formula & symmetry & system & method & result \\
\hline
ZrAgGe2 & #129 & - & HSE & enthalpy of formation -0.41 eV/atom \\
CrV2CN2 & #69 & -0.5% biaxial strain in the (001) plane & BEEF-vdW & magnetization M 0.00 Bohr magnetons per atom \\